Calculated properties

| crystal | space group | system | method | result | measured |
|---|---|---|---|---|---|
| SrCu7O12 | Im-3, #204 | F-on-O substitution, 1 out of 24 | DFT (r2SCAN) | lattice constant a 7.273 Å; mean distance from the doped site to its 3 nearest neighbours 2.011 Å; change in volume per atom 0.800 % | - |
| Sc5Si3 | I4/mcm, #140 | - | DFT (r2SCAN) | lattice constant a 10.63 Å; lattice constant c 5.455 Å; density 3.332 g/cm³; mean distance to the nearest neighbour 2.767 Å; shortest distance between two atoms 2.728 Å | Sc5Si3 (Mn5Si3 type, P63/mcm): density = 3.3 g/cm³ |
| BaScAuSe3 | Cmcm, #63 | Sr-on-Ba substitution, 1 out of 6 | DFT (r2SCAN) | lattice constant a 4.126 Å; lattice constant b 14.02 Å; lattice constant c 10.48 Å; mean distance from the doped site to its 10 nearest neighbours 3.384 Å; change in volume per atom -0.801 % | - |
| Zr4SnSe5Te5 | P3m1, #156 | - | r2SCAN+D3(BJ) | lattice constant a 3.897 Å; lattice constant c 32.44 Å | - |
| Hf2AgS4 | Fd-3m | Au substituting for Ag, 25% Au | DFT (r2SCAN) | lattice constant a 10.63 Å; mean distance from the doped site to its 4 nearest neighbours 2.453 Å; change in volume per atom -0.291 % | - |
| Na3InP2O8 | C2/m, #12 | Ge-on-P substitution, 1 out of 8 | hybrid DFT (HSE06) | lattice constant a 8.749 Å; lattice constant b 5.524 Å; lattice constant c 7.045 Å; mean distance from the doped site to its 4 nearest neighbours 1.746 Å; change in volume per atom 1.576 % | - |
| MgAu5Al | P4/mmm, #123 | - | DFT (r2SCAN) | lattice constant a 4.222 Å; lattice constant c 6.983 Å | - |
| TiSn2Pt2Se10 | P3m1 | Sb substituting for Pt (site 1 of 2), 1 in 6 | r2SCAN+rVV10 | lattice constant a 3.739 Å; lattice constant c 29.55 Å; mean distance from the doped site to its 6 nearest neighbours 2.713 Å; change in volume per atom 1.820 % | - |
| TaMoS2Te2 | Pm | - | r2SCAN+rVV10 | lattice constant a 5.930 Å; lattice constant b 3.425 Å; lattice constant c 13.54 Å; density 7.202 g/cm³; mean distance to the nearest neighbour 2.528 Å; β of the conventional cell 90.08 ° | - |
| BaNi2As2O8 | R-3, #148 | Al-on-Ni substitution, 1 out of 8 | DFT (r2SCAN) | lattice constant a 4.939 Å; lattice constant c 23.86 Å; mean distance from the doped site to its 6 nearest neighbours 1.914 Å; change in volume per atom 0.249 % | - |
| ε-TaN | P-62m, #189 | Ag-on-Ta substitution (3-fold site), doped with 5.56% silver | DFT (r2SCAN) | lattice constant a 5.223 Å; lattice constant c 2.901 Å; mean distance from the doped site to its 3 nearest neighbours 2.180 Å; change in volume per atom 0.573 % | - |
| In2Al5As6Sb | Cm, #8 | Sn-on-Al substitution (site 1 of 5), 1 out of 10 | DFT (r2SCAN) | lattice constant a 18.25 Å; lattice constant b 4.197 Å; lattice constant c 10.16 Å; mean distance from the doped site to its 4 nearest neighbours 2.706 Å; change in volume per atom 2.478 % | - |
| Zr2Nb2CN | P4mm, #99 | Hf-on-Zr substitution (next to 1 N), doped with 25% hafnium | DFT (r2SCAN) | lattice constant a 3.149 Å; lattice constant c 9.121 Å; mean distance from the doped site to its nearest neighbour 2.236 Å; change in volume per atom -0.527 % | - |
| IrPt2Al3 | I4/mmm, #139 | - | DFT (r2SCAN) | lattice constant a 4.031 Å; lattice constant c 20.91 Å | - |
| ilmenite-type ZnGeO3 | - | - | DFT (r2SCAN) | lattice constant a 4.975 Å; lattice constant c 13.87 Å | a = 4.957, c = 13.86 Å (ilmenite type, high-pressure phase) |
| In6NPAs4 | Pm, #6 | - | DFT (r2SCAN) | lattice constant a 5.818 Å; lattice constant b 4.158 Å; lattice constant c 12.63 Å | - |
| Cd4SSeTe2 | Pmmm, #47 | - | DFT (r2SCAN) | lattice constant a 4.131 Å; lattice constant b 5.846 Å; lattice constant c 8.300 Å; density 6.760 g/cm³; mean distance to the nearest neighbour 2.897 Å; mean distance from Cd to its 6 nearest neighbours 2.927 Å | - |
| CsRbLi2Br4 | Amm2 | I substituting for Br (site 2 of 3), 1 in 16 | hybrid DFT (HSE06) | lattice constant a 7.808 Å; lattice constant b 4.473 Å; lattice constant c 15.66 Å; mean distance from the doped site to its 2 nearest neighbours 2.833 Å; change in volume per atom 1.413 % | - |
| HfZrPtS6 | P3m1, #156 | P-on-S substitution (site 5 of 6), 1 out of 24 | r2SCAN+D3(BJ) | lattice constant a 3.619 Å; lattice constant c 16.79 Å; mean distance from the doped site to its 3 nearest neighbours 2.343 Å; change in volume per atom -0.193 % | - |
| Ti2NiAu | P4mm, #99 | Pd-on-Ni substitution, 1 out of 8 | DFT (r2SCAN) | lattice constant a 3.181 Å; lattice constant c 6.027 Å; mean distance from the doped site to its 14 nearest neighbours 2.885 Å; change in volume per atom 1.025 % | - |
| InGa3Al2P6 | Pmm2 | S substituting for P (site 6 of 6), 8.33% S | DFT (r2SCAN) | lattice constant a 3.896 Å; lattice constant b 3.937 Å; lattice constant c 16.56 Å; mean distance from the doped site to its 4 nearest neighbours 2.437 Å; change in volume per atom 0.001 % | - |
| Cu4Ga3AlO8 | P2/m, #10 | Pb-on-Cu substitution (site 1 of 2), 1 out of 8 | DFT (r2SCAN) | lattice constant a 5.099 Å; lattice constant b 2.937 Å; lattice constant c 11.71 Å; mean distance from the doped site to its 2 nearest neighbours 2.230 Å; change in volume per atom 3.019 % | - |
| Ta2WS5Se | Cm | N substituting for S (site 3 of 3), 1 in 20 | r2SCAN+D3(BJ) | lattice constant a 5.690 Å; lattice constant b 9.842 Å; lattice constant c 6.472 Å; mean distance from the doped site to its 3 nearest neighbours 2.017 Å; change in volume per atom 0.157 % | - |
| La3YSb4 | Cmmm | Zr substituting for Y, 1 in 4 | DFT (r2SCAN) | lattice constant a 9.121 Å; lattice constant b 12.89 Å; lattice constant c 4.558 Å; mean distance from the doped site to its 6 nearest neighbours 3.055 Å; change in volume per atom -1.391 % | - |